PdPtTi2Si2(100) surface (space group No. 31), d_slab = 3.8 Å by PET-OMat-S (machine-learned potential) -> surface energy 1.9 J/m2
W5S6Se4 (space group No. 8), neutral vacancy on the sulfur sublattice (site 5 of 6), 30-atom supercell by PBE+D3(BJ) -> theoretical widest gap near the Fermi level 0.577 eV, theoretical gap between filled and empty levels 0.577 eV
Ga3InN4(010) surface (space group No. 8), d_slab = 4.9 Å by HSE06@PBE -> ionization energy 6.3 eV
cubic SbNa3 (space group Fm-3m), (110) surface, 10.7 Å film by PBE -> electron affinity 3.0 eV; vs expt.: SbNa3 (hexagonal, P63/mmc): electron affinity = 2.5 eV (n-type photocathode)
8H-SiC, silicon-site aluminum (site 1 of 4), 12.5% Al-doped by PBEsol (remark: doubtful) -> net spin moment of the cell 0.120 μB, largest spin moment on one atom 0.051 μB
Zr2GeSi3N8 (space group No. 6) by PBE -> density 4.131 g/cm³, mean distance to the nearest neighbour 1.810 Å, lattice constant a 7.987 Å, lattice constant b 3.110 Å, lattice constant c 8.071 Å, β of the conventional cell 115.2 °
SnHfO4(100) surface (space group No. 65), d_slab = 10.3 Å by MACE-MPA-0 (machine-learned potential) -> surface energy 0.9 J/m2
Mo4TaY (space group No. 216) by MACE-MPA-0 (machine-learned potential) -> Poisson's ratio (Hill average) 0.364, longitudinal speed of sound in a polycrystal 4.908 km/s, transverse speed of sound in a polycrystal 2.267 km/s, elastic Debye temperature 288.7 K
Bi2S3, P substituting for S (3-fold site) in a sheet, 8.33% P by HSE06 (remark: doubtful) -> ionization energy 6.6 eV
zinc blende GaSb(110) surface (space group No. 216), d_slab = 8.8 Å by r2SCAN+D4 -> surface energy 0.7 J/m2
MoWSe2Te2 (space group No. 6), selenium-site antimony (site 3 of 4), 25% Sb-doped by LDA -> density of states within about 0.4 eV of the Fermi level 0.368 states/eV per atom
Mo2WNbS8 (space group No. 25), neutral vacancy on the molybdenum sublattice (site 1 of 2), 24-atom supercell by rev-vdW-DF2 -> density of states within about 0.4 eV of the Fermi level 0.599 states/eV per atom